Computed values

Within r2SCAN+U, Co<sub>2</sub>NaTeO<sub>6</sub> [R3] is found to have an enthalpy of formation of -1.38 eV atom⁻¹.
KBC<sub>4</sub>O<sub>8</sub> [Cmcm] was studied in r²SCAN, where its E above hull equals 77 meV atom⁻¹, its E<sub>coh</sub> equals 5.84 eV atom⁻¹ and its density equals 2.03 g/cm^3.
PdTaB [Cmcm] was studied in r²SCAN, where its enthalpy of formation equals -0.67 eV atom⁻¹.
Within r²SCAN, Ga<sub>2</sub>Zn<sub>9</sub>Sr<sub>3</sub> [Immm] is found to have a mean Bader atomic volume of strontium of 18.7 Å³, a mean Bader atomic volume of zinc of 20.3 Å³ and a mean Bader atomic volume of gallium of 21.2 Å³.
Within r²SCAN, Be<sub>2</sub>NaCsF<sub>6</sub> [C2/c] is found to have a 5p-projected electron count per Cs site in the occupied bands of 5.9, a band center ε_5p − E<sub>VBM</sub> of occupied Cs states of -4.07 eV, a 2p-projected electron count per F site in the occupied bands of 5.7 and a band center ε_2p − E<sub>VBM</sub> of occupied F states of -1.74 eV.
Within r2SCAN+rVV10, UNdH<sub>2</sub>Br<sub>4</sub> [P-6m2] is found to have a Nd–H nearest-neighbor distance of 2.29 Å, a U–H nearest-neighbor distance of 2.29 Å, a Nd–Br nearest-neighbor distance of 3.01 Å and a U–Br nearest-neighbor distance of 3.02 Å.
Heusler MnFe<sub>2</sub>Ge was studied in r²SCAN, where its imaginary dielectric function ε<sub>2</sub> (interband only) at 3 eV equals 14 and its imaginary dielectric function ε<sub>2</sub> (interband only) at 5 eV equals 9.6.
Mg5Zr4 [I4/mmm] was studied in r²SCAN, where its atomic volume equals 22.8 Å³ per atom.